Simulation summary

PtMnF6 (R-3, rhombohedral) was studied in r2SCAN+U shifted to the HSE06 gap, where its refractive index extrapolated to infinite wavelength equals 1.80, its electronic dielectric constant equals 3.23, its index of refraction n for 589 nm light equals 1.88, its long-wavelength birefringence equals 0.053, its birefringence at 589 nm equals 0.070 and its Abbe number equals 10.
PuScRb2S4 (P2/m, monoclinic) was studied in r2SCAN+rVV10 shifted to the HSE06 gap, where its refractive index extrapolated to infinite wavelength equals 2.23, its electronic dielectric constant equals 4.95, its index of refraction n for 589 nm light equals 2.40, its long-wavelength birefringence equals 0.210, its birefringence at 589 nm equals 0.325 and its direct absorption edge (α = 1 μm⁻¹) equals 2.30 eV.
Within r2SCAN+U shifted to the HSE06 gap, CoRbAsO4 (R-3, rhombohedral) is found to have a refractive index extrapolated to infinite wavelength of 1.72, an electronic dielectric constant of 2.95, an index of refraction n for 589 nm light of 1.74, a long-wavelength birefringence of 0.019, a birefringence at 589 nm of 0.022 and an Abbe number of 39.
Within r2SCAN+rVV10 shifted to the HSE06 gap, Ag5PSe4Br2 (Amm2, orthorhombic) is found to have a refractive index extrapolated to infinite wavelength of 2.61, an electronic dielectric constant of 6.80, an index of refraction n for 589 nm light of 2.94, a long-wavelength birefringence of 0.045, a birefringence at 589 nm of 0.205 and a direct absorption edge (α = 1 μm⁻¹) of 2.16 eV.
PbBaBr2F2 (P4mm, tetragonal) was studied in r2SCAN shifted to the HSE06 gap + spin-orbit coupling, where its refractive index extrapolated to infinite wavelength equals 2.01, its electronic dielectric constant equals 4.04, its index of refraction n for 589 nm light equals 2.08, its long-wavelength birefringence equals 0.073, its birefringence at 589 nm equals 0.088 and its Abbe number equals 19.
Within r2SCAN shifted to the HSE06 gap, ReK2RbCs2O6 (C2/m, monoclinic) is found to have a refractive index extrapolated to infinite wavelength of 1.96, an electronic dielectric constant of 3.84, an index of refraction n for 589 nm light of 2.04, a long-wavelength birefringence of 0.052, a birefringence at 589 nm of 0.066 and an Abbe number of 16.
SrAgCrSe3 (P21/m) was studied in r2SCAN shifted to the HSE06 gap, where its refractive index extrapolated to infinite wavelength equals 2.98, its electronic dielectric constant equals 8.89, its index of refraction n for 589 nm light equals 3.58, its long-wavelength birefringence equals 0.161, its birefringence at 589 nm equals 0.425 and its direct absorption edge (α = 1 μm⁻¹) equals 1.41 eV.
Within r2SCAN+rVV10 shifted to the HSE06 gap, K3Pb2USe6 (C2/m) is found to have a refractive index extrapolated to infinite wavelength of 2.56, an electronic dielectric constant of 6.58, an index of refraction n for 589 nm light of 2.96, a long-wavelength birefringence of 0.286, a birefringence at 589 nm of 0.587 and a direct absorption edge (α = 1 μm⁻¹) of 2.09 eV.